At the PBE level, zinc-blende GeSi shows a modulus of rigidity (Hill average) of 53.50 GPa, a Young's modulus (Voigt–Reuss–Hill average) of 127.6 GPa, a C11 of 123.4 GPa, a C12 of 42.17 GPa and a C44 of 64.32 GPa.